Formula; Space group; System; Method; Remark; Result
the gas-phase abstraction NbH3Cp2 + NH2 → NbH2Cp2 + NH3; -; -; PW6B95-D3(BJ)//ωB97X-D3(BJ); the same calculation in ωB97M-V missed its lab check on activation energies; activation enthalpy at 298 K relative to the separated reactants on the doublet surface -14.1 kJ/mol
TiO₂ in the rutile structure with Al on 2 of the Ti sites and 1 O site left vacant in 8 formula units; -; lowest-energy config. found, (110) film strained to match SnO₂, s.g. P1, ideal rutile axes a ≤ b; PBEsol; "not checked against measurements; the film keeps a shear from its dopants' order"; "length of lattice vector a 4.486 Å; unit cell parameter b 4.590 Å; unit-cell edge length c 3.212 Å"
t-ZrO₂:Gd (P42/nmc) with 12.5% Gd on the cation sublattice and 3.12% charge-compensating V_O on the O sublattice; -; +2% biaxial strain relative to the polar phase's (001) plane, lowest-energy orientation for this phase, one Zr₂₈Gd₄O₆₂ SQS cell; r²SCAN+rVV10; the tetragonal cell is distorted, and is tetragonal only on average; "mean Bader charge on Gd atoms 2.22 e; mean Bader charge on Zr atoms 2.68 e; mean Bader charge on O atoms -1.35 e"
Ta₂C; P3̄m1, #164; nitrogen trapped by the carbon vacancy, N neighboring 6 Ta, incl. C vacancy formation, μ_N from NH₃ with H₂ as product, μ_C from pure C; PBEsol on rescaled r²SCAN geometries; not checked against measurements; "solution energy without ZPE correction 0.08 eV; E_sol incl. r2SCAN ZPE -0.33 eV"
an uncharged 180° domain wall in an NbOI2-type monolayer of NbOClI (Cl and I on alternate bridges, with the metals paired across Cl); -; started within a pair of chains, two walls per 4 cells; PBEsol; "not checked against measurements; the wall may be at a saddle, and functionals differ widely"; "DW energy EDW (negative if the striped state is preferred) 0.46 meV/Å; wDW from the steepest inter-row gradient 3.3 Å; polar displacement ratio u_max/u0 (peak between walls over uniform layer) 0.99"
planar-constrained hexagonal h-AlN with 16.7% of the cations replaced by Li and 16.7% by P; -; zero pressure, one Al₃₂Li₈P₈N₄₈ SQS; PBEsol; not checked against measurements; "unit-cell dimension a 3.295 Å; cell parameter c 4.086 Å"
zinc blende InP; -; Ta incorporated on the In sublattice (TaIn), spin magnetic moments of 0 and 1 μB in charge states +2 and +1, respectively; r2SCAN; such barriers missed their lab check, and real ones can be far lower; "Marcus activation energy for electron capture by the defect in charge state +2 0.50 eV; ΔEb for hole capture, q = +1 (classical, from potential energy curves along the configuration coordinate) 0.15 eV; nonradiative hole capture barrier in the Marcus approximation, charge state +1 before capture 0.15 eV"
breaking of the Si-Ge bond in a cluster model of SiGe, SiH₃-GeH₃, by HF with H₃O⁺ participation in the aqueous phase; -; with 3 extra waters treated explicitly, 1 mol L⁻¹ preassembled etchant, via an associative path other than the lowest path identified; ωB97M-V/SMD//B3LYP-D4; "this method missed its lab check; ωB97M-V's barriers for Ge and SiGe are far above those from measured etch rates"; ΔG‡ at 25 °C (maximum rise in G from the reactants or any prior minimum) 122.0 kJ/mol
amorphous mixed oxide of indium, gallium and zinc in the atomic proportions 5:1:3; -; "In atom (bonded to 5 O; 3.90 Å from the defect) at an O vacancy holding two H (charge +2; as one H on metal and a hydroxyl; the missing O was bonded to 2 In and 2 Zn; nearest metals In at 1.9 Å, Zn at 2.1 Å, Zn at 2.2 Å, In at 2.6 Å and Zn at 3.7 Å)"; r2SCAN; "such values missed their lab check, which had only other elements; a learned potential made the glass"; "¹¹⁵In quadrupolar coupling constant C_Q 287 MHz; quadrupole asymmetry parameter η 0.46"
bare β-Ga2O3(010); -; "surface O atom (bonded to 3 Ga; 0.1 Å above the adsorbate-free surface's top heavy atom) beside intact adsorbed acetylacetone (enol), coverage 0.73 per nm²"; r²SCAN ΔSCF on r²SCAN+rVV10 geometries; "its lab check passed, but had no case like this; the surface is metastable, as it has a lower form; at best metastable, as a reacted form is lower; a bond of the surface opens"; "O 1s core ionization energy (relative to the vacuum level of the surface with no adsorbate, calibrated using one experimental peak) 536.40 eV; binding energy offset of the oxygen 1s photoemission peak from the substrate's own peak 0.06 eV; initial-state contribution to the O 1s core-level shift relative to the substrate peak 0.24 eV; O 1s final-state shift vs. the substrate line -0.18 eV"
GaAs; F4̄3m, #216; beryllium interstitial at the As-core 90-degree Shockley partial, Burgers vector 1/6⟨112⟩, line along ⟨110⟩, glide plane (111), core structure: glide set, with the double-period reconstruction, one defect per 16.0 Å of line; r2SCAN; "this method missed its lab check in Si; includes the potential of a charged line, which depends on the cell"; segregation energy from the bulk (charge state +2) to the dislocation core (charge state -2), Fermi level at mid-gap, sign chosen so that positive means attraction 2.01 eV
baddeleyite-type HfO₂; -; complex formed by the Cu interstitial and Ba incorporated on the Hf sublattice (Cuᵢ–Ba_Hf), charge -1, atom: Cu with 4 O at 1.96 to 2.09 Å and 3 Hf at 2.50 to 2.80 Å, part of the defect; PBEsol ΔSCF on r²SCAN geometries; such values missed their lab check, which had only other elements; Cu 2p core-level shift with respect to Cu_Hf in the -3 charge state 2.52 eV
alpha-GaN; -; complex formed by the Be interstitial and B incorporated on the Ga sublattice (Beᵢ–B_Ga), charge 0, C1 but nearly Cs symmetry, local vibrational mode: the 3rd highest of 13; PBEsol at r²SCAN's lattice; -; mode frequency (harmonic) 917 cm⁻¹
cerium-doped In₂O₃ (Ia-3) with [Ce_In] = 1.9×10²¹ cm⁻³ (6.25% of that sublattice); -; ordered array of neutral impurities, 6 nearest-neighbor O, pure host's r2SCAN lattice, local symmetry 2, spin-orbit coupling neglected; TASK on r²SCAN geometries; "not checked against measurements; another form is close in energy, and other methods may prefer it; dopant states pin the Fermi level, so the carrier count is an estimate"; "mean energy of the third-lowest majority-spin Ce f level in the conduction band (above the valence band edge) 4.79 eV; bottom of the third-lowest majority-spin Ce f level in the conduction band (above the valence band edge) 4.62 eV; top of the third-lowest majority-spin Ce f level in the conduction band (above the valence band edge) 5.11 eV; filling of the third-lowest majority-spin Ce f level in the conduction band 0.0 %; share on Ce of the third-lowest majority-spin Ce f level in the conduction band 93 %"
non-crystalline SiO₂ bearing 4.1 surface OH groups per nm²; -; "reaction (O)2Zr(NMe2)2* + H2O → (O)2Zr(NMe2)(OH)* + HNMe2 (co-reactant's ligand exchange; following O-H* + Zr(NMe2)4 → O-Zr(NMe2)3* + HNMe2 and then O-H* + O-Zr(NMe2)3* → (O)2Zr(NMe2)2* + HNMe2; the grafted Zr is bonded to two O and one OH of the surface), 1.45 nm² surface cell"; r²SCAN+rVV10; "not checked against measurements; includes a rearrangement of the surface; one patch of a glass that a learned potential made"; initial-state adsorption energy ΔE_ads (negative if energetically favourable) -0.82 eV
gaseous Ga(iPr); -; name: isopropylgallium; binary-encounter-Bethe (BEB) theory on G0W0 levels//ωB97X-D3(BJ); not checked against measurements; "total EI cross section (50 eV) 12.4 Å²; total EI cross section (70 eV) 12.9 Å²; total EI cross section (100 eV) 12.4 Å²; total EI cross section (200 eV) 9.79 Å²; total EI cross section (500 eV) 5.90 Å²; total EI cross section (1000 eV) 3.66 Å²"